Q: What does PBEsol at r2SCAN's lattice give for C on O's site next to Sr on Hf's site in HfO2 (Pca21) (charge +1, at a 3-fold site of O, C1 symmetry, local vibrational mode: the 2nd highest of 2, an asymmetric O-C-O stretch) (remark: its lab check passed, but had no case like this)?
A: The harmonic wavenumber is 984 cm-1.

Task: estimate the PBEsol result for the band of the O-H stretch of weakly hydrogen-bonded OH bonded to Ga (one mode per cell) at the reacting site before the step O-H* + SiMe3(NMe2) → O-SiMe3* + HNMe2 on amorphous InGaZnO4 surface with 6.9 OH groups per nm² (1.2 nm² supercell) (remark: such values missed their lab check in r2SCAN+rVV10; one small patch, and a learned potential made the glass).
Answer: harmonic wavenumber 3478 cm-1